At the r2SCAN+D4 level, the lanthanum platinum bismuth antimonide La<sub>2</sub>PtBiSb (P-6m2) shows a shear modulus of 30 GPa and a Young's modulus of 78 GPa.
At the r2SCAN+U level, VMgSiO<sub>4</sub> (Imma) shows a shear modulus of 102 GPa and a Young's modulus of 258 GPa.